Calculations on wurtzite GaN co-doped with Li (12.5% of cation sites) and Ti (25% of cation sites) (stress-free, one Ga30Ti12Li6N48 SQS, most favourable unconstrained ferroelectric reversal path identified in a cell of 48 f.u.) with DFT (r2SCAN) (remark: not checked against measurements) yield a barrier height for polarization switching of 59.9 meV per formula unit. Calculations on the etch step *La + *OH + HF(g) → *La-F + H2O(g) (HF turning OH into H2O) on hydroxylated hexagonal La2O3(0001), with 10.0 OH per nm² (1.20 nm² cell) with r2SCAN+rVV10 (remark: the saddle covers only a later part of the step; the surface has many forms, and lower ones may exist; the surface is metastable, as it has a lower form; so low a frequency is only rough) yield a lower bound on the magnitude of the TS imaginary frequency of 98 cm-1. Calculations on the recoil ejection of F from the surface of initially bare Al(111), then modified (added F: 29.0 per nm²) (kick along the outward normal to the F atom, which has 2 F-Al bonds to the surface and is outermost, 0.83 nm² cell at 0 K) with r2SCAN+rVV10 on r2SCAN geometries (remark: the same calculation in r2SCAN missed its lab check on differences between elements' cohesive energies) yield a ΔE for removal of neutral F to infinity (all atoms frozen) of 8.02 eV. With HSE06 on r2SCAN geometries, we obtain for an In atom (bonded to 5 O; 3.43 Å from the defect) at an O vacancy holding one H (charge -1; as H on metal; the missing O was bonded to 2 In and 1 Ga; nearest metals In at 1.9 Å, In at 2.0 Å, Ga at 2.8 Å, In at 3.4 Å and In at 3.4 Å) in amorphous InGaO_x (In/Ga = 2/1) (remark: such values missed their lab check, which had only other elements; a learned potential made the glass; it may ionize in a larger cell; metals trap two of the electrons, and in HSE06 such forms are almost never as stable as charge +1; includes a lasting rearrangement of the glass) a ¹¹⁵In C_Q of -287 MHz. With rev-vdW-DF2 on r2SCAN+rVV10 geometries, we obtain for the reaction Si-O + H2O → Si-OH + H-O of one molecule with one Si-O bond in a-TiSi2O6 (one reaction site chosen for a low transition state: 1.66 Å bond, attacked Si 4-fold coordinated by O, leaving O linked to 1 Si and 1 Ti at 142° from the bond) (remark: barely checked against measurements; a learned potential made the glass; other bonds change too; probably about 0.2 eV too low, to judge by coupled cluster on molecules; the search is unsure in glasses with a metal; counted from a lower form of the glass) a ΔE‡ (relative to the separated gas molecule and glass) of 0.06 eV. With rev-vdW-DF2, we obtain for Si2H6 adsorbed on the silicon-terminated (112) face of tetragonal WSi2 already covered with 14.5 fluorine atoms per square nanometer (surface cell area 1.24 nm²) (remark: the surface itself rearranges; the layer rearranges into a lower form than its reference; the layer has a lower arrangement that the search missed; may include a further rebuilding of the surface) a net Bader charge of the adsorbate of 0.04 e, a ΔΦ_ads of -0.05 eV and a highest harmonic wavenumber of the adsorbate of 2173 cm-1. With DFT (r2SCAN), we obtain for the point defect Ag_Si in quartz (SiO2) (No. 154) (net magnetization 1 μB (q = -2), 0 μB (q = -3), metastable geometry for q = -3) (remark: an unsure charge correction; such energies were too low in their lab check) an E_opt (vertical), electron photoionization to the conduction band from charge -3 of 2.75 eV and a vertical transition energy for radiative hole capture, initial charge state -3 of 3.86 eV. With HSE06-D3(BJ)//r2SCAN+rVV10, we obtain for the etch step (*N)TiF3 + HCl(g) → *NH + TiClF3(g) (HCl breaking the last Ti-N back bond; once the site has reacted with 2 HF; Ti in place of the reacting Si atom; the site also has a dative bond to *NH; the site also has a dative bond to *NH2) on β-phase Si3N4 (0001) surface functionalized with NH2 at 6.0 groups/nm² and NH at 6.0 groups/nm² (1.50 nm² surface cell) (remark: r2SCAN+rVV10 missed its lab check on barriers; a higher saddle may lie on the way; a lower path may exist; the reference surface relaxed to a lower form) a TS energy relative to isolated reactants of 3.06 eV and a backward activation energy Ea,b (adsorbed products as reference) of 3.21 eV.